First-principles data

We ran r2SCAN+rVV10 on Li8BiSb2 [Immm, orthorhombic] and found that its V/N is 19 Å^3/atom.